DFT results

Q: What does detailed balance with unit sticking on optB88-vdW//rev-vdW-DF2 give for SiF$_{3}$I adsorbed on Si-terminated ZrSi$_{2}$(021) (c < a < b) (remark: the same calculation in rev-vdW-DF2 missed its lab check on binding energies)?
A: The log10(k$_{des}$/s⁻¹) at 200 °C is 11.7, the log10(k$_{des}$/s⁻¹) at 300 °C is 12.4 and the log10(k$_{des}$/s⁻¹) at 400 °C is 12.8.

Q: What does detailed balance with unit sticking on RPBE//rev-vdW-DF2 give for SiH$_{3}$CH$_{3}$/C54-TiSi$_{2}$(131) (Si/Ti-terminated, axis convention a < b < c) (remark: the same calculation in rev-vdW-DF2 missed its lab check on binding energies)?
A: The log10(k$_{des}$/s⁻¹) at 200 °C is 12.7, the log10(k$_{des}$/s⁻¹) at 300 °C is 13.3 and the log10(k$_{des}$/s⁻¹) at 400 °C is 13.7.

Q: What does detailed balance with unit sticking on rev-vdW-DF2 give for Ru(acac)2(CO)2 adsorbed on Ru/Si-terminated CsCl-type RuSi(110) (acac: acetylacetonate) (remark: this method missed its lab check on binding energies)?
A: The log10(k$_{des}$/s⁻¹) at 400 °C is 14.0.

Task: estimate the detailed balance with unit sticking on rev-vdW-DF2 result for Hdmap adsorbed on Al-terminated Ni2Al3(10-11) (Hdmap: 1-dimethylamino-2-propanol) (remark: this method missed its lab check on binding energies).
Answer: log10(k$_{des}$/s⁻¹) at 200 °C 4.9, log10(k$_{des}$/s⁻¹) at 300 °C 7.3 and log10(k$_{des}$/s⁻¹) at 400 °C 8.9

Task: estimate the detailed balance with unit sticking on RPBE//rev-vdW-DF2 result for H$_{2}$O on the (100) surface of rhodium (remark: the same calculation in rev-vdW-DF2 missed its lab check on binding energies).
Answer: log10(k$_{des}$/s⁻¹) at 200 °C 14.0, log10(k$_{des}$/s⁻¹) at 300 °C 14.0 and log10(k$_{des}$/s⁻¹) at 400 °C 14.0

Task: estimate the detailed balance with unit sticking on rev-vdW-DF2 result for Al(C$_{2}$H$_{5}$)I$_{2}$ on the Al-terminated (110) surface of D0₂₃ ZrAl$_{3}$ (remark: this method missed its lab check on binding energies; some starts fell apart, so it may be short-lived).
Answer: log10(k$_{des}$/s⁻¹) at 200 °C -4.7, log10(k$_{des}$/s⁻¹) at 300 °C -0.8 and log10(k$_{des}$/s⁻¹) at 400 °C 1.9

Q: What does detailed balance with unit sticking on optB88-vdW//rev-vdW-DF2 give for CH$_{3}$CCH adsorbate on Al/Cu-terminated η2-CuAl(001) slab (axes b < c < a) (remark: the same calculation in rev-vdW-DF2 missed its lab check on binding energies)?
A: The log10(k$_{des}$/s⁻¹) at 200 °C is -4.3, the log10(k$_{des}$/s⁻¹) at 300 °C is -0.6 and the log10(k$_{des}$/s⁻¹) at 400 °C is 1.9.

Q: What does detailed balance with unit sticking on RPBE//rev-vdW-DF2 give for adsorbed CH$_{2}$CCHCCH on Al-terminated NiAl(100) (remark: the same calculation in rev-vdW-DF2 missed its lab check on binding energies)?
A: The log10(k$_{des}$/s⁻¹) at 200 °C is -15.4, the log10(k$_{des}$/s⁻¹) at 300 °C is -9.2 and the log10(k$_{des}$/s⁻¹) at 400 °C is -4.9.

Task: estimate the detailed balance with unit sticking on rev-vdW-DF2 result for SiBrI$_{3}$ on (110)-oriented tetragonal MoSi$_{2}$ with a mixed Mo/Si terminating layer (remark: this method missed its lab check on binding energies).
Answer: log10(k$_{des}$/s⁻¹) at 200 °C -15.7, log10(k$_{des}$/s⁻¹) at 300 °C -9.9 and log10(k$_{des}$/s⁻¹) at 400 °C -6.0

Q: What does detailed balance with unit sticking on r2SCAN+rVV10//rev-vdW-DF2 give for SiI3OCH(CH3)2 adsorbed on Si/Ti-terminated Ti5Si3(0001) (remark: the same calculation in rev-vdW-DF2 missed its lab check on binding energies; run without spin, with rev-vdW-DF2's change with spin added; the program warned about an electronic state; an adsorbate has partly split)?
A: The log10(k$_{des}$/s⁻¹) at 200 °C is -15.8, the log10(k$_{des}$/s⁻¹) at 300 °C is -9.8 and the log10(k$_{des}$/s⁻¹) at 400 °C is -5.6.

Q: What does detailed balance with unit sticking on r2SCAN+rVV10//rev-vdW-DF2 give for CO adsorbed on Si-terminated HfSi(210) (axes b < c < a) (remark: the same calculation in rev-vdW-DF2 missed its lab check on binding energies)?
A: The log10(k$_{des}$/s⁻¹) at 200 °C is 0.9, the log10(k$_{des}$/s⁻¹) at 300 °C is 3.6 and the log10(k$_{des}$/s⁻¹) at 400 °C is 5.4.

Q: What does detailed balance with unit sticking on optB88-vdW//rev-vdW-DF2 give for cyclo-CH(SiI$_{3}$)CHCHCHCH adsorbed on the Co/Si-terminated CoSi$_{2}$(110) surface (remark: the same calculation in rev-vdW-DF2 missed its lab check on binding energies)?
A: The log10(k$_{des}$/s⁻¹) at 200 °C is 2.9, the log10(k$_{des}$/s⁻¹) at 300 °C is 5.9 and the log10(k$_{des}$/s⁻¹) at 400 °C is 8.1.

Q: What does detailed balance with unit sticking on r2SCAN+rVV10//rev-vdW-DF2 give for [CH3][N]1[SiH]2[N]([CH3])[C]12[CH3] adsorbed on Ni(111) (remark: the same calculation in rev-vdW-DF2 missed its lab check on binding energies; some starts fell apart, so it may be short-lived)?
A: The log10(k$_{des}$/s⁻¹) at 200 °C is -23.0, the log10(k$_{des}$/s⁻¹) at 300 °C is -15.9 and the log10(k$_{des}$/s⁻¹) at 400 °C is -10.9.

Task: estimate the detailed balance with unit sticking on r2SCAN+rVV10//rev-vdW-DF2 result for Ru(chd)(CO)3 adsorbed on Ru(10-15) (chd: 1,3-cyclohexadiene) (remark: the same calculation in rev-vdW-DF2 missed its lab check on binding energies; some starts fell apart, so it may be short-lived).
Answer: log10(k$_{des}$/s⁻¹) at 200 °C -34.6, log10(k$_{des}$/s⁻¹) at 300 °C -25.1 and log10(k$_{des}$/s⁻¹) at 400 °C -18.5

Task: estimate the detailed balance with unit sticking on RPBE//rev-vdW-DF2 result for Al/Ru-terminated RuAl(110) with adsorbed CH$_{2}$NH (remark: the same calculation in rev-vdW-DF2 missed its lab check on binding energies).
Answer: log10(k$_{des}$/s⁻¹) at 200 °C 6.9, log10(k$_{des}$/s⁻¹) at 300 °C 8.8 and log10(k$_{des}$/s⁻¹) at 400 °C 10.1

Task: estimate the detailed balance with unit sticking on rev-vdW-DF2 result for cod adsorbed on Al/Cu-terminated θ-CuAl2(101) (cod: 1,5-cyclooctadiene) (remark: this method missed its lab check on binding energies).
Answer: log10(k$_{des}$/s⁻¹) at 200 °C 9.9, log10(k$_{des}$/s⁻¹) at 300 °C 10.9 and log10(k$_{des}$/s⁻¹) at 400 °C 11.7

Q: What does detailed balance with unit sticking on rev-vdW-DF2 give for IrO3 adsorbed on Ir(100) (remark: this method missed its lab check on binding energies; some starts fell apart, so it may be short-lived)?
A: The log10(k$_{des}$/s⁻¹) at 200 °C is -22.6, the log10(k$_{des}$/s⁻¹) at 300 °C is -15.5 and the log10(k$_{des}$/s⁻¹) at 400 °C is -10.5.

Q: What does detailed balance with unit sticking on r2SCAN+rVV10//rev-vdW-DF2 give for Hf/N-terminated HfN(100) with adsorbed CH$_{3}$F (remark: the same calculation in rev-vdW-DF2 missed its lab check on binding energies)?
A: The log10(k$_{des}$/s⁻¹) at 200 °C is 9.1, the log10(k$_{des}$/s⁻¹) at 300 °C is 10.0 and the log10(k$_{des}$/s⁻¹) at 400 °C is 10.7.

Q: What does detailed balance with unit sticking on optB88-vdW//rev-vdW-DF2 give for Al(Me-amd)I2 adsorbed on Al/Ir-terminated IrAl(110) (Me-amd: N,N'-dimethylacetamidinate) (remark: the same calculation in rev-vdW-DF2 missed its lab check on binding energies; an adsorbate has partly split; some starts fell apart, so it may be short-lived)?
A: The log10(k$_{des}$/s⁻¹) at 300 °C is -1.2 and the log10(k$_{des}$/s⁻¹) at 400 °C is 2.1.